Simulation summary

Within DD-r2SCANH, antifluorite K₂O is found to have a lowest direct band-to-band transition energy minus band gap in DD-r2SCANH of 0.52 eV. Within r2SCAN+U, MnPd2F6 (space group P42/mnm) is found to have a V/N of 13.7 Å3/atom. orthorhombic LuSeI (space group Pmmn) was studied in HSE06, where its computed energy band gap equals 3.11 eV. CsPSO6 (space group P1) was studied in HSE06, where its computed energy band gap equals 7.12 eV. cubic Ta₄Os₃Cu (space group Im3̄m) was studied in PBE, where its formation enthalpy equals -0.15 eV/atom. Within r2SCAN, monoclinic Pb₂GaOsO₆ (space group C2/m) is found to have a computed E_g (direct) of 1.32 eV. Within DD-r2SCANH, orthorhombic B₄O₅F₂ (space group Pnma) is found to have a lowest direct band-to-band transition energy minus band gap in DD-r2SCANH of 0.23 eV. rhombohedral CuMoCl₄ (space group R3̄) was studied in r2SCAN+rVV10 (remark: the magnetic order is undecided), where its largest local moment equals 1.89 μ_B, its volume magnetization μ_0M equals 0.00 T and its E(lowest non-FM order) − E(FM) equals -96.3 meV per magnetic atom. Within r2SCAN, LaCo2Se2 (space group I4/mmm) is found to have a net magnetization of 0.00 μB/atom. monoclinic LuHfHO₃ (space group P2₁) was studied in r2SCAN, where its net magnetization equals 0.00 μB/atom. cubic Rh₂ZnSi (space group Fm3̄m) was studied in r2SCAN, where its V/N equals 12.8 Å3/atom. Within HSE06, orthorhombic Rb₂GaAlH₄ (space group Pmma) is found to have a computed E_g (direct) of 1.41 eV. orthorhombic CaFe₂PtO₆ (space group Pbca) was studied in r2SCAN, where its formation enthalpy equals -1.69 eV/atom. Within r2SCAN, tetragonal Mn₁₁Fe₂Al₂Si₃ (space group I4̄m2) is found to have a net magnetization of 0.35 μB/atom. Within PBE, LuPt (space group P63/mmc) is found to have a net magnetization of 0.00 μB/atom. Within HSEsol, orthorhombic Cs₂RbI₃ (space group Cmcm) is found to have a net magnetization of 0.00 μB/atom.